crystal & case & functional & remark & equivalent sphere diameter above which it is more stable than the rutile (P42/mnm) phase (at that phase's density) [nm] \\
\hline
a Wulff-shaped particle of α-PbO2-type (Pbcn) TiO2 & bare, from bulk and surface energies alone & one-shot HSE06 on r2SCAN+rVV10 orbitals and geometries & the same calculation in r2SCAN+rVV10 missed its lab check; probably wrong, as the bulk phases come out in the wrong order & 67 \\